crystal & space group & system & method & result & expt. \\
\hline
Sb4SSeTe4 & - & 2D slab, +1% uniaxial strain along a shortest lattice vector & HSE06@PBE & theoretical minimum direct band gap 1.220 eV & - \\
Hg3Zn3Se4Te2 & Cm & +1.6% biaxial strain in the (100) plane, other dimensions held & HSE & theoretical minimum direct band gap 0.668 eV; energy difference ΔE with respect to the unstrained lattice 4.597 meV atom⁻¹; mean in-plane stress (negative in compression) 1.689 GPa & - \\
C3I3N3 & R-3c & at 3 GPa & DD-r2SCANH & theoretical minimum direct band gap 3.987 eV & - \\
CaPS3 & R-3 & - & MS0 & theoretical minimum direct band gap 3.556 eV & - \\
AuBiTe & C2/c, No. 15 & - & r²SCAN & theoretical minimum direct band gap 0.623 eV & - \\
CBrAs & R3m, No. 160 & -1% biaxial strain in the (0001) plane & GLLB-SC & theoretical minimum direct band gap 4.842 eV & - \\
CsMg3ZnPAs2 & Pmm2, No. 25 & -1.5% biaxial strain in the (010) plane & r2SCAN+rVV10 & theoretical minimum direct band gap 1.253 eV & - \\
rhombohedral LaAlO3 & R-3c, No. 167 & - & r2SCAN0 & theoretical minimum direct band gap 6.665 eV & band gap 5.6 eV (perovskite) \\